Compound; Space group; Case; experiment; Method; ν_VRH; Polycrystalline P-wave velocity [km/s]; Polycrystalline transverse sound velocity [km/s]; Debye temperature (elastic) [K]
diamond cubic Si; Fd-3m, No. 227; -; Poisson's ratio = 0.27 (298 K), longitudinal speed of sound = 8.43 km/s (approximate), transverse speed of sound = 5845 m/s (diamond, 298 K), Debye temperature = 645 K (cubic, single crystal); PET-OMAD-S (machine-learned potential); 0.258; 8.176; 4.671; 568.8
zinc-blende CdTe; F-43m; +1.5% uniaxial strain along [001]; "unstrained CdTe (F-43m): longitudinal speed of sound = 3.08 km/s, Debye temperature = 164 K (from elastic constants); unstrained CdTe (zincblende, F-43m): Poisson's ratio = 0.41, transverse speed of sound = 1.7 km/s (300 K)"; PBEsol; 0.346; 3.220; 1.561; 160.5
LiF; Fm-3m; -; Poisson's ratio = 0.23 (polycrystal, 298 K), longitudinal speed of sound = 7.16 km/s, transverse speed of sound = 4.308 km/s (rock salt, 298 K, adiabatic, Hill average from single-crystal constants, ultrasonic pulse), Debye temperature = 732 K (calorimetric, low-temperature specific heat); PBEsol; 0.209; 7.377; 4.474; 735.4
B1 AgBr; -; -; Poisson's ratio = 0.401 (isotropic-solid value), longitudinal speed of sound = 2.9 km/s, Debye temperature = 150 K; PET-OMAD-S (machine-learned potential); 0.413; 3.045; 1.172; 139.4